{"formula": "isolated Mo adatom on Ru(0001) with 25% Pt in the top layer", "xc": "RPBE", "remark": "not checked against measurements; the added element's arrangement is assumed", "minimum activation energy for surface diffusion by hopping [eV]": 1.090}
{"formula": "Si substituting for Ni at the Σ3 (111)[1-10] symmetric tilt grain boundary in CsCl-type NiAl", "case": "one solute atom per 0.57 nm²", "xc": "r²SCAN", "remark": "not checked against measurements", "minimum segregation energy over all sites, relative to a substitutional site in bulk NiAl (negative if bound) [eV]": -1.30}
{"formula": "aqueous conversion of [Cu(C3H2O4)2(H2O)]²⁻ (square pyramidal, doublet, ligand bound by 4 carboxyl O) to [Cu(C3H2O4)2]²⁻ (square planar, doublet, ligand bound by 4 carboxyl O)", "case": "balanced by liquid water; ligand, in any protonation state: malonate", "xc": "LC-ωPBE-D3(BJ)/SMD//B3LYP-D4 with no outer waters", "remark": "not checked against measurements", "standard Gibbs energy change at 25 °C [kJ mol⁻¹]": -4.5}
{"formula": "cubic zirconium nitride ZrN", "sg": "#225", "case": "Co impurity, rich limits set by the pure elements or spontaneous vacancies, ignoring other compounds", "xc": "optB86b-vdW on r2SCAN geometries", "remark": "not checked against measurements", "activation energy for interstitial diffusion at equilibrium under Zr-rich conditions, referenced to the most stable site [eV]": 4.43, "activation energy for interstitial diffusion at equilibrium under N-rich conditions, referenced to the most stable site [eV]": 5.03}
{"formula": "SiO2/Si(001)", "case": "Si dangling bond (backed by three Si, a model of the Pb1 centre) with added Cl near the interface, 0.7 Å into the Si from interface 2", "xc": "HISS", "remark": "one site in one model; the site was built around H, so may be tight; a lower structure may be missing; not checked against measurements", "passivation reaction energy referenced to molecular Cl2 (EF at Si mid-gap, negative = exothermic) [eV]": -2.47, "energy of passivation by HCl with elimination of 1/2 H2 (EF midway between the Si VBM and CBM, negative if exothermic) [eV]": -1.45}
{"formula": "an O vacancy in amorphous In-Ga oxide (In:Ga = 2:1)", "case": "180-atom sample no. 2", "xc": "HSE06 + transition-state theory with r2SCAN prefactors", "remark": "a learned potential made the glass; not checked against measurements; the highest saddle's energy is only estimated", "Ea from an Arrhenius fit of the defect diffusivity over 100–400 °C, charge state +2 [eV]": 1.27, "log10 of the diffusion pre-exponential factor D0 in cm²/s, charge state +2, 100 to 400 °C": -1.1}
{"formula": "Si27C18O45H54 supercell representing low-k OSG (SiCOH) with 2 terminal methyls per 3 Si", "case": "reaction Si-O + H2O → Si-OH + H-O of one molecule with one Si-O bond, lowest found in a search over such bonds", "xc": "r2SCAN+rVV10", "remark": "barely checked against measurements; the glass is a bond-switching model; probably about 0.2 eV too low, to judge by coupled cluster on molecules", "transition state energy ETS (referenced to the free gas and pristine glass) [eV]": 0.83}
{"formula": "gas-phase dissociative ionization e⁻ + nPrSH → nPr⁺ (rearranged) + SH + 2 e⁻", "case": "parent molecule: 1-propanethiol", "xc": "CCSD(T)//ωB97X-D3(BJ)", "remark": "not checked against measurements", "0 K thermochemical limit for the reaction [eV]": 10.40}
{"formula": "hexagonal aluminum nitride AlN", "sg": "#186", "case": "wurtzite structure, in hydrostatic tension", "xc": "r²SCAN", "change in volume at 12% average linear strain [%]": 40.5, "change in volume at 13% average linear strain [%]": 44.3, "change in volume at 13.5% average linear strain [%]": 46.2, "change in volume at 13.8% average linear strain [%]": 47.1}
{"formula": "single V adatom on D022-Al3V(101) with Al termination", "case": "ideal cut, lowest-energy termination", "xc": "r²SCAN", "remark": "not checked against measurements; its lowest form is V on Al's site plus Al adatom; uses lower magnetic states in which it wasn't relaxed; this ideal face wouldn't be stable in equilibrium", "Vineyard prefactor for hopping along [010] [THz]": 7.0, "imaginary frequency at the top of the migration barrier along [010], given as a positive number [THz]": 2.3}
{"formula": "homonuclear pair of neutral argon atoms in isolation", "case": "lowest electronic state found", "xc": "scalar-relativistic r2SCAN", "ε_HOMO(R = 0.15 Å) [eV]": -5.18, "ε_HOMO(R = 0.2 Å) [eV]": -5.01, "ε_HOMO(R = 0.25 Å) [eV]": -3.66, "ε_HOMO(R = 0.3 Å) [eV]": -2.26, "ε_HOMO(R = 0.35 Å) [eV]": -2.55, "ε_HOMO(R = 0.4 Å) [eV]": -1.30}
{"formula": "amorphous mixed oxide of indium, gallium and zinc in the atomic proportions 1:1:4", "case": "H atom (of a hydroxyl; nearest O at 0.979 and 1.88 Å; its O has Ga at 1.99 Å (which has 5 O), Zn at 2.01 Å (4 O), Zn at 2.18 Å (5 O)) at interstitial H (charge +1; as a hydroxyl; nearest metals Zn at 2.4 Å, Ga at 2.5 Å, Zn at 2.7 Å, Zn at 2.7 Å and Zn at 2.7 Å)", "xc": "r²SCAN", "remark": "such values missed their lab check, which had only other elements; a learned potential made the glass; includes a lasting rearrangement of the glass", "quadrupolar coupling C_Q(²H) [MHz]": 0.250, "EFG asymmetry parameter η": 0.01}
{"formula": "anatase TiO2 with 1 La for Ti and 1 V for Ti in 8 formula units", "case": "lowest arrangement found, stress-free, space group Cm", "xc": "r2SCAN+rVV10", "remark": "not checked against measurements; functionals give different space groups", "proportion of the valence band edge derived from oxygen states": 0.95, "proportion of the valence band edge derived from titanium states": 0.05, "normalised weight w_V at the conduction band edge": 0.76, "normalised weight w_Ti at the conduction band edge": 0.12, "normalised weight w_O at the conduction band edge": 0.10}
{"formula": "Ti(CH3C(CH2)CH3)(CH3)Cl2 adsorbed on Al-terminated γ-TiAl(110)", "xc": "rev-vdW-DF2", "remark": "some starts fell apart, so it may be short-lived", "Bader net charge Q_ads [e]": -2.37, "work function change upon adsorption at one adsorbate per 1.37 nm² [eV]": 0.04, "highest harmonic wavenumber of the adsorbate [cm⁻¹]": 3011}
{"formula": "SbO⁻ + Cl dissociation channel of electron attachment to an isolated SbOCl molecule", "xc": "r2SCAN-D4//ωB97X-D3(BJ)", "remark": "not checked against measurements", "0 K thermochemical limit for the reaction [eV]": 1.84}
{"formula": "free-standing (010) slab of monoclinic (P21/c) HfO2 with 6 cation layers", "case": "with 2 NH3 taken up on each face per 26 Å² cell", "xc": "PBEsol on r2SCAN+rVV10 geometries", "remark": "not checked against measurements", "surface energy (mean of both faces, relative to the crystal and free NH3 at 0 K) [J/m2]": 0.61, "energy with respect to the bulk monoclinic (P21/c) phase and isolated NH3 at 0 K [meV per cation]": 166.5, "binding energy per adsorbed NH3 relative to the pristine film (negative for favorable binding) [eV]": -0.716}